Simulation summary

bare Cu(100), reaction HfCp(NMe2)3 → Hf(C5H5)(NMe2)2* + NMe2* (HfCp(NMe2)3 = (cyclopentadienyl)tris(dimethylamido)hafnium), 1.01 nm² cell by r²SCAN+rVV10 (remark: crowded by its periodic images) -> net Bader charge of the reacting Cu atom at the TS 0.09 e, net Bader charge of the reacting Hf atom at the TS 2.19 e, net Bader charge of the reacting N atom at the TS -1.15 e